Crystal; Space group; Case; Theory; Remark; Result
YLaSbO2; I4mm; B_i^0 center, 25-atom cell; r²SCAN; -; N(E) within ~0.4 eV of E_F 0.058 states/eV per atom
Co8Ti; I4/mmm; -; SOGGA; doubtful; "N(E) within ~0.4 eV of E_F 1.145 states/eV per atom; spin polarization around the Fermi energy -60.95 %; maximum site-projected spin moment 1.474 μB"
VMn3Te8; -; Ga substituting for Mn in a sheet, 1 in 9; optB88-vdW; -; "N(E) within ~0.4 eV of E_F 0.528 states/eV per atom; spin polarization around the Fermi energy 33.20 %; maximum site-projected spin moment 3.150 μB"
Ag3Au12Cr; P4/mmm; V_Ag^0 center (site 2 of 2), 32-atom cell; GGA-PBEsol; -; "N(E) within ~0.4 eV of E_F 0.384 states/eV per atom; spin polarization around the Fermi energy 13.52 %; total spin magnetic moment of the cell 8.593 μB; maximum site-projected spin moment 3.768 μB"